Calculated properties

Crystal & Symmetry & Method & Formation energy [eV atom⁻¹] \\
\hline
MgGa$_{2}$SiN$_{4}$ & I$\bar{4}$2m & MACE-MPA-0 (machine-learned potential) & -0.87 \\